[DFT (PBEsol)] SrAl2SnO6 (space group I-42m, no. 121): hole mass (harmonic mean over directions) = 1.153 m_e
[DFT (PBEsol)] Hf2VWMn4 (space group R-3m, no. 166): theoretical band gap = 0.00 eV
[HSE06@PBE] GaS, nanosheet, uniaxial ε = +0.8% along the shortest lattice translation: ionization potential = 6.75 eV
[DFT (PBEsol)] Cs2NiO2 (space group I4/mmm): largest spin moment on one atom = 1.181 μB
[MACE-MPA-0 (machine-learned potential)] YAl3B4N8 (space group Pmm2) (remark: doubtful: it includes the strain energy of another functional's geometry): formation energy = -0.63 eV/atom
[GFN1-xTB (tight binding)] In4P2AsSb (space group P-42m, no. 111) (remark: without LO-TO splitting): highest zone-center phonon = 322 cm-1
[DFT (PBEsol)] AuCdSn2 (space group P-3m1, no. 164), biaxially strained by -3% in the (10-10) plane: volume = 24.0 Å³/atom
[DFT (PBE)] Na2HCl (space group R-3m, no. 166): lattice constant a = 3.775 Å, lattice constant c = 18.51 Å, density = 1.798 g/cm³, mean distance to the nearest neighbour = 2.623 Å, shortest distance from Na to its first shell of neighbours = 2.573 Å, longest distance from Na to its first shell of neighbours = 2.775 Å